Simulation summary

compound, symmetry, functional, net moment [μB/atom]
Fe1 K1 O2, "Cmcm, #63", r2SCAN+U, 0.00